{"formula": "ordered SnSe0.75S0.25", "sg": "Pm-3m", "xc": "MACE-MPA-0 (machine-learned potential)", "bulk modulus K [GPa]": 50}
{"formula": "Sn2TiSiO8", "sg": "I-4m2", "xc": "HSE06", "calculated band gap [eV]": 3.97}